Calculated properties

orthorhombic Cd3S2Te [Cmc2_1, no. 36] by r²SCAN -> calculated band gap 1.45 eV
Sr2SBr2 [R-3m] by rVV10 -> volume 32.6 Å³ per atom
orthorhombic PtPd2Zn [Pmmm, no. 47] by r²SCAN -> volume 14.6 Å³ per atom
rhombohedral Pb3Sc4O9 [R-3, no. 148] by r²SCAN (remark: without LO-TO splitting) -> highest zone-center phonon 737 cm⁻¹
tetragonal Co2PtPdSi2 [P4mm, no. 99], +2.25% strain applied along the [110] axis by PET-OMat-S (machine-learned potential) -> lowest optical phonon at the zone centre (negative if imaginary) 80.70 cm⁻¹
monoclinic HfSn2PtS8 [C2/m, no. 12] by r²SCAN -> formation energy -0.79 eV per atom
hexagonal MnO [P6_3mc, no. 186], in the CdO lattice by r²SCAN -> largest spin moment on one atom 4.394 μB; vs experiment: unstrained MnO (rock-salt, Fm-3m): ordered moment = 4.7 μB (for Mn)
monoclinic Y2Zr2O7 [C2/m, no. 12] by r²SCAN -> formation energy -3.72 eV per atom; vs experiment: Y2Zr2O7 (Fm-3m): formation enthalpy = -985.18 kcal/mol (298 K)